HSE06@PBE gives rock salt RbF(001) surface (Fm-3m) (t<sub>film</sub> = 11.5 Å) a computed E<sub>g</sub> (direct) of 6.845 eV. As measured, bulk RbF (rocksalt, Fm-3m) has a band gap of 10.5 eV (80 K, direct, Γ15(3/2)-Γ1 interband threshold, optical absorption). DFT (PBEsol) gives a neutral silicon vacancy (V<sub>Si</sub>) in NbSiC<sub>2</sub> (R3m) (28-site supercell) a DOS near E<sub>F</sub> (about ±0.4 eV) of 0.305 states/eV per atom.